Computed values

## symmetric Σ7 (321)[-111] tilt grain boundary in NiAl (CsCl structure) decorated with Mn on Ni sites, 3.26 solute atoms per nm²
DFT (PBEsol) results
manganese solute magnetic moment: 2.85 μB

## Mn on the Co site at the Σ9 (221)[1-10] symmetric tilt GB in CaF₂-type CoSi2, 0.79 solute atoms per nm²
DFT (PBEsol) results
remark: a lower, rearranged form isn't counted; the functionals differ on the solute's moment
manganese solute magnetic moment: 0.18 μB